First-principles data

Task: estimate the r²SCAN result for AgInS2O8 [#12].
Answer: heat of formation -1.42 eV per atom

Task: estimate the PBEsol result for SrPdAg [#187].
Answer: heat of formation -0.34 eV per atom

Q: What does r²SCAN give for CaAuAs [P63mc] (remark: doubtful)?
A: The heat of formation is -1.00 eV per atom.

Task: estimate the r²SCAN result for YBr2Cl [#1] (remark: doubtful: it includes the strain energy of another functional's geometry).
Answer: heat of formation -2.41 eV per atom

Task: estimate the LDA result for CsNa2TlCl4 [P2/m].
Answer: heat of formation -1.90 eV per atom

Task: estimate the BEEF-vdW result for Ti3Cu [#223].
Answer: heat of formation -0.03 eV per atom

Task: estimate the PBEsol result for ZnBiS2I [#12].
Answer: heat of formation -0.53 eV per atom

Q: What does rMS-RPBEl give for Ga4AlAs5 [#160] (remark: doubtful: it includes the strain energy of another functional's geometry)?
A: The heat of formation is -0.38 eV per atom.